We ran PBE0-D3(BJ) on the gas-phase reaction Zr(NMe2)3(OiPr) → Zr(NMe2)3 + OiPr and found that its r(Zr-O), leaving ligand, reactant geometry is 1.945 Å, its Σ(Wiberg-Mayer bond orders) to the leaving ligand is 0.92, its relaxed force constant of the cleaved bond, before cleavage is 325 N/m, its Σq_Bader over the atoms of the leaving ligand, reactant state is -0.67 e and its electronic dissociation energy to unrelaxed fragments is 508 kJ/mol.
We ran PBE0-D3(BJ) on the gas-phase reaction ZrCp(OEt)3 → ZrCp(OEt)2 + OEt and found that its r(Zr-O), leaving ligand, reactant geometry is 1.937 Å, its Σ(Wiberg-Mayer bond orders) to the leaving ligand is 0.96, its relaxed force constant of the cleaved bond, before cleavage is 321 N/m, its Σq_Bader over the atoms of the leaving ligand, reactant state is -0.65 e and its electronic dissociation energy to unrelaxed fragments is 481 kJ/mol.
We ran PBE0-D3(BJ) on the gas-phase reaction Zr(OH)(OMe)3 → Zr(OMe)3 + OH and found that its r(Zr-O), leaving ligand, reactant geometry is 1.933 Å, its Σ(Wiberg-Mayer bond orders) to the leaving ligand is 0.95, its relaxed force constant of the cleaved bond, before cleavage is 285 N/m, its Σq_Bader over the atoms of the leaving ligand, reactant state is -0.69 e and its electronic dissociation energy to unrelaxed fragments is 541 kJ/mol.
When the gas-phase reaction Zr(OMe)3(OiPr) → Zr(OMe)2(OiPr) + OMe is calculated with PBE0-D3(BJ), the r(Zr-O), leaving ligand, reactant geometry is 1.926 Å, the Σ(Wiberg-Mayer bond orders) to the leaving ligand is 0.94, the relaxed force constant of the cleaved bond, before cleavage is 376 N/m, the Σq_Bader over the atoms of the leaving ligand, reactant state is -0.66 e and the electronic dissociation energy to unrelaxed fragments is 493 kJ/mol.
We ran PBE0-D3(BJ) on the gas-phase reaction Zr(NMe2)3(OSiH3) → Zr(NMe2)3 + OSiH3 and found that its r(Zr-O), leaving ligand, reactant geometry is 1.986 Å, its Σ(Wiberg-Mayer bond orders) to the leaving ligand is 0.80, its relaxed force constant of the cleaved bond, before cleavage is 295 N/m, its Σq_Bader over the atoms of the leaving ligand, reactant state is -0.73 e and its electronic dissociation energy to unrelaxed fragments is 583 kJ/mol.
We ran PBE0-D3(BJ) on the gas-phase reaction ZrF3(OH) → ZrF3 + OH and found that its r(Zr-O), leaving ligand, reactant geometry is 1.897 Å, its Σ(Wiberg-Mayer bond orders) to the leaving ligand is 1.06, its relaxed force constant of the cleaved bond, before cleavage is 443 N/m, its Σq_Bader over the atoms of the leaving ligand, reactant state is -0.64 e and its electronic dissociation energy to unrelaxed fragments is 555 kJ/mol.